Crystal  Symmetry  System  Method  Surface energy σ [J/m²]
WMo2  Fmmm  (115) surface  DFT (r2SCAN)  3.36
GdRu<sub>3</sub>B<sub>2</sub> (10-11)  P6/mmm  -  DFT (r2SCAN)  2.31
Tb2Ni2Zn  Immm  (001) surface, no spin  DFT (r2SCAN)  1.26
Hg5Se4S  P3m1  (11-22) surface  r2SCAN+rVV10  0.32